Computed values

formula & space group & case & theory & remark & result \\
\hline
LiCu3 & Pm-3m & +1.2% shear strain between [110] and [001] & SevenNet-0 (machine-learned potential) & - & strain energy 0.324 meV per atom; shear stress σ$_s$ 0.729 GPa \\
Sr2BiNbO6 & R-3 & on the lattice of Ba2BiNbO6 & SCAN & - & calculated bandgap energy 2.46 eV \\
Fr2GeCl4 & I4/mmm & - & r2SCAN & without LO-TO splitting & highest Γ-point phonon frequency 184 1/cm \\
GaAl$_5$N$_6$ & P3m1 & -1% uniaxial deformation along [0001] & DD-RSH-CAM & - & calculated bandgap energy 4.99 eV \\
LiAgS & Cmme & - & MGGAC & - & calculated bandgap energy 2.26 eV \\
Y2Si3Al3 & Pmmm & on the lattice of Y2Ga3Al3 & HSE06 & doubtful: the k-mesh, or the interpolation on it, may be too coarse & D(E) averaged from about 0.2 eV below to about 0.2 eV above E$_F$ 0.444 states/eV per atom \\
TaNb$_2$C$_3$ & P-62c & - & HSE06 & - & calculated bandgap energy 0.00 eV \\
Sn2Se2S & Pm & - & LDA & - & average volume per atom 23.5 Å^3/atom \\
CaZrHf$_2$O$_7$ & C2 & biaxially strained by +2% in the (001) plane, cell otherwise fixed & PBEsol & - & wavenumber of the lowest-lying optical phonon at the Brillouin zone centre (negative if imaginary) 64.94 1/cm \\
PbO & Pnma & at 2 GPa & LDA & - & wavenumber of the lowest-lying optical phonon at the Brillouin zone centre (negative if imaginary) 15.50 1/cm \\
NbSn$_2$ & I4/mcm & - & r2SCAN & without LO-TO splitting & highest Γ-point phonon frequency 233 1/cm \\
RbNaZnO$_2$ & I4mm & - & BLYP & - & conduction-band effective mass 0.51 m₀ \\
HfHgCu$_4$ & F-43m & - & MACE-MPA-0 (machine-learned potential) & - & enthalpy of formation -0.10 eV atom⁻¹ \\
Ni$_4$AuIn$_3$ & P4/mmm & - & SevenNet-l3i5 (machine-learned potential) & doubtful: it relaxed to a cell whose proportions differ from the given one's by over 8% & wavenumber of the lowest-lying optical phonon at the Brillouin zone centre (negative if imaginary) 61.58 1/cm \\
ZrV2N3 & R32 & on the lattice of ZrNb2N3 & SCAN+rVV10 & - & calculated bandgap energy 0.00 eV \\
TiZrSnS6 & Cm & -1.6% biaxial strain in the (001) plane & r²SCAN+D3(BJ) & - & lattice parameter along the a axis 12.98 Å; b-axis lattice constant 3.525 Å; c lattice constant 8.749 Å; crystal density 3.873 g/cc; average nearest-neighbour interatomic distance 2.463 Å; shortest Sn nearest-neighbour distance 2.512 Å \\